DFT results

KPu2Cl7 (Cmmm); r²SCAN+U; Bader partial charge averaged over K sites 0.93 e; Bader partial charge averaged over Pu sites 2.09 e; Bader partial charge averaged over Cl sites -0.73 e
Cr4MgS8 (F-43m); r2SCAN meta-GGA; spectral reflectance R(λ) at 450 nm 32 %; spectral reflectance R(λ) at 550 nm 28 %; spectral reflectance R(λ) at 633 nm 24 %; spectral reflectance R(λ) at 650 nm 24 %